Computed values

[DFT (LDA)] WMoTe4 [Pmn21], sheet, 1 layer: vacuum work function = 4.69 eV
[PBE+D3(BJ)] hexagonal lithium peroxide: E_form = -1.50 eV per atom; vs experiment: formation enthalpy = -634.3 kJ/mol for Li2O2 (298.15 K)
[DFT (LDA)] In2GaAlO6 [P-6m2], neutral Al-on-In antisite, 40-atom cell, from the pure elements (remark: doubtful: it includes the strain energy of another functional's geometry): E_form = -2.70 eV
[MACE-MPA-0 (machine-learned potential)] ordered Ba0.5Ca1.5ZnN2 [Amm2]: E_form = -0.59 eV per atom
[DFT-r2SCAN] NiSi [Pmmn], Ge substituting for Si, 1 in 16: lattice parameter a = 2.973 Å, b = 3.288 Å, c = 4.675 Å, average nearest-neighbor distance at the 6-coordinate dopant site = 2.407 Å, relative change in volume per atom = 0.965 %
[PET-OMat-S (machine-learned potential)] ordered W0.5Mo0.5SSe [P-6m2], W-site Nb, on 1 of 4 sublattice sites (remark: doubtful: it includes the strain energy of another functional's geometry): substitution energy E_sub = -1.00 eV
[DFT-PBEsol] SrCu2Sb2 [P4/nmm]: density of states within about 0.2 eV of the Fermi energy = 0.297 states/eV per atom
[PW91] Li2TaNbO6 [R3]: maximum zone-centre vibrational frequency of the computational cell = 878.5 1/cm, mixing enthalpy with respect to R3c LiNbO3 and R3c LiTaO3 = 1.769 meV per atom
[DFT-PBE] ordered Cd0.5Zn0.5GeO3 [R3]: hole eff. mass (directional harmonic avg.) = 2.253 mₑ, polycrystalline shear modulus in the Voigt-Reuss-Hill approximation = 42.93 GPa, Young's modulus E in the Hill approximation = 111.1 GPa, elastic stiffness constant C11 = 277.9 GPa, elastic stiffness constant C12 = 119.6 GPa, elastic stiffness constant C13 = 41.47 GPa
[DFT-r2SCAN] ordered Al0.75In0.25N(010) [Cm], t_film = 6.4 Å: EA = 3.56 eV
[DFT-PBEsol] InGa5As6 [P31m], neutral antisite In on the Ga sublattice (site 2 of 2), 36-atom cell, μ_i = μ_i(pure element): E_form = 0.46 eV
[PET-OMat-S (machine-learned potential)] GeSi11 [Cm], neutral Si vacancy (site 1 of 11), Ge-rich environment, 36 atoms per supercell: E_form = 3.66 eV